Computed values

HSE06 predicts that monoclinic FeTiV<sub>4</sub>O<sub>12</sub> (No. 5) has a calculated minimum direct band gap of 1.65 eV.